DFT results

When Ag$_2$AuMnS$_4$ in I-42m (+1% equibiaxial strain in (001)) is calculated with MACE-MPA-0 (machine-learned potential) (remark: doubtful: it relaxed to a cell whose proportions differ from the given one's by over 8%), the volume is 22 Å³ per atom.